{"formula": "tetragonal Dy2Ti3Si4", "sg": "No. 92", "xc": "r2SCAN", "volume-normalized absorption cross section of a small nanosphere in water (400–700 nm) [μm²/μm³]": 15, "volume-normalized absorption cross section of a small nanosphere in water (700–1350 nm) [μm²/μm³]": 6.2}